PBE predicts that BaTiO3 (space group P63/mmc) has a formation energy of -2.96 eV per atom. When BaTiO3 (tetragonal, P4mm) is measured, the formation enthalpy is -1641 kJ/mol. PBE predicts that Al8Co2InCa (space group Cmmm, #65) has a formation energy of -0.29 eV per atom. PET-OMAD-S (machine-learned potential) predicts that AlZnRe2Mo2 (space group Cm, #8) has a formation energy of -0.03 eV per atom. HSEsol gives NbBiPb2O6 (space group Pmm2, #25) a calculated smallest direct gap of 2.474 eV.